Computed values

We ran r2SCAN+D4 on K2RbBr3 (P1, No. 1) and found that its energy of mixing from RbBr and KBr in the R3m structure is 4.756 meV/atom.

We ran r²SCAN on the (10-10) GaZr2 surface (P6_3/mmc, No. 194) (16.7 Å slab) and found that its mean distance to the nearest neighbour is 2.822 Å, its distance between the film's outermost nuclei is 15.44 Å and its shortest distance between two atoms is 2.714 Å.

We ran HSE on the point defect V_Se⁰ (site 3 of 7) in Pt3Sn2S3Se7 (P3m1, No. 156) (45-atom cell, chemical potentials of the pure elements) (remark: doubtful: it includes the strain energy of another functional's geometry) and found that its defect formation energy is 1.2 eV.

We ran GW (G0W0 from r2SCAN) on monoclinic InVO4 (C2/m) and found that its calculated widest gap near the Fermi level is 5.211 eV and its calculated gap between filled and empty levels is 5.211 eV.

When Nb2Ti2C3 (C2/m, No. 12) is calculated with PET-OMat-S (machine-learned potential), the energy of formation is -0.7 eV per atom.

When the point defect Rh_Au in gold (Au) (substituted fraction x = 1/27) is calculated with PET-OMat-S (machine-learned potential), the substitution energy is 0.2 eV.

When a (110) film of TiMo2 (about 11 Å thick, with Nb for the outermost Ti) is calculated with HSE, the calculated band gap is 0.0 eV.

When Pd5InSb (P4/mmm) is calculated with r²SCAN, the density of states within about 0.4 eV of the Fermi level is 0.218 states/eV per atom.

We ran AM05 on IrCrTiHf (I4/mmm, No. 139) and found that its net moment is 0.0 μB per atom.

When the (11-20) Al4NiYGe2 surface (R-3m, No. 166) (6.1 Å slab) is calculated with HSE, the calculated band gap is 0.0 eV.

We ran HSE on the (100) CuLi5O4 surface (P-1, No. 2) (9.9 Å slab) and found that its calculated smallest direct gap is 2.885 eV.

We ran HSEsol on the (010) facet of barium manganese fluoride (BaMnF4) (Cmc2_1, No. 36) (7.5 Å slab) (remark: not the ground state) and found that its largest spin moment on one atom is 4.379 μB.

We ran GGA-PBEsol on the point defect Cu_Ti in tistarite (titanium(III) oxide) (substituted fraction x = 1/16) and found that its substitution energy is 3.7 eV.

We ran HSE on the (0001) surface of Ag2ZrCl6 (R-3) (11.7 Å film) and found that its calculated smallest direct gap is 4.050 eV.

We ran r²SCAN on the point defect Zr_Au in Au2Nb (P6/mmm, No. 191) (3.12% Zr doping) and found that its density of states within about 0.4 eV of the Fermi level is 0.464 states/eV per atom.

When the (100) CoTi2 surface (I4/mcm, No. 140) (8.7 Å slab) is calculated with r²SCAN, the mean distance to the nearest neighbour is 2.362 Å, the distance between the film's outermost nuclei is 7.558 Å and the shortest distance between two atoms is 2.291 Å.

We ran MACE-MPA-0 (machine-learned potential) on Al8C2S5O3 (P1, No. 1) and found that its elastic Debye temperature is 519.1 K.

We ran BEEF-vdW on Ge substituting for Al (next to 6 Ni and 2 Ru) in RuNi2Al3 (P-3m1) (1 in 18) and found that its density of states within about 0.4 eV of the Fermi level is 0.538 states/eV per atom.

We ran GGA-PBEsol on a neutral Ag vacancy in Y3Au2Ag (P4/mmm) (24-atom cell, from the pure elements) and found that its defect formation energy is 1.4 eV.

We ran HSE on the (100) NiCo3SiGe surface (Pmn2_1, No. 31) (3.7 Å slab) (remark: doubtful: it includes the strain energy of another functional's geometry) and found that its surface energy is 1.3 J/m².

We ran GGA-PBEsol on a neutral Ge vacancy (site 2 of 2) in SnGe5N8 (I-4) (28-atom cell) and found that its net spin moment of the cell is 4.001 μB and its largest spin moment on one atom is 0.451 μB.

When Co2MgB2 (I4/mmm, No. 139) is calculated with r²SCAN, the calculated band gap is 0.0 eV.

When Al4S4TeSe (Cm) is calculated with r2SCAN+D3(BJ), the volume is 22 Å³ per atom.

When Sn substituting for Si in La3PdAl3Si2 (P31m) (1 in 12) is calculated with GGA-PBEsol, the density of states within about 0.4 eV of the Fermi level is 0.490 states/eV per atom.

We ran HSE on the (11-20) Zn2BeMgTe4 surface (P3m1, No. 156) (8.5 Å slab) and found that its electron affinity is 2.8 eV.

We ran GGA-PBEsol on Mo4Mg3CaO16 (C2, No. 5) and found that its volume is 11 Å³ per atom.

We ran GGA-PBEsol on the (001) facet of lanthanum orthoantimonate (LaSbO4) (I4_1/a, No. 88) (8.7 Å slab) and found that its surface energy is 0.8 J/m².

We ran SevenNet-l3i5 (machine-learned potential) on Al2Si2SO5 (Cm, No. 8) and found that its transverse speed of sound in a polycrystal is 4.525 km/s and its elastic Debye temperature is 650.0 K.

We ran LDA on a sheet of NbS2 (R-3m) (1 layer) and found that its density of states within about 0.2 eV of the Fermi level is 0.644 states/eV per atom.

When the point defect I_i⁰ in Ra2AsI (R-3m, No. 166) (28 atoms/cell) is calculated with PBEsol+SOC (remark: doubtful: differences from other cells or methods may come from unequal k-meshes, smearings or other settings), the largest spin moment on one atom is 0.257 μB.

We ran vdW-DF-cx on the point defect In_Si in orthorhombic barium orthosilicate (substituted fraction x = 1/4) and found that its net spin moment of the cell is 0.995 μB and its largest spin moment on one atom is 0.383 μB.

We ran HSE on Cu16FeBe15 (Fm-3m, No. 225) and found that its density of states within about 0.4 eV of the Fermi level is 0.239 states/eV per atom, its spin polarisation near the Fermi level is -9.36 % and its largest spin moment on one atom is 3.142 μB.